{"compound": "In₄Pd₄BiSb₃", "space_group": "P4̄3m", "method": "AM05", "density of states within about 0.4 eV of the Fermi level [states/eV per atom]": 0.409}
{"compound": "CsNaAuBi", "space_group": "Ama2", "method": "PET-OMAD-S (machine-learned potential)", "bulk modulus [GPa]": 16}
{"compound": "Rb2KTlI4", "space_group": "P2/m", "system": "+2.4% uniaxial strain along [100]", "method": "r2SCAN meta-GGA", "longest distance from Tl to its first shell of neighbours [Å]": 3.579, "mean transverse strain [%]": -0.852}
{"compound": "Zn₃TeS₂", "space_group": "I2₁2₁2₁", "system": "(001)-plane biaxial strain: +1%", "method": "r2SCAN meta-GGA", "static dielectric constant": 16.8}